First-principles data

[r2SCAN+rVV10] LaBi(100) [Fm-3m]/ZrTe(11-20) [P-6m2]: work of separation W_sep = 0.88 J/m², shortest interfacial contact distance = 3.12 Å, contact potential difference = 0.10 eV
[HSE06 + spin-orbit coupling] MgS0.9375Se0.0625/Al0.4375Ga0.5625As on Ge(110): VBM of the first layer relative to the second layer = -2.405 eV, calculated bandgap of the first layer = 4.342 eV, calculated bandgap of the second layer = 1.923 eV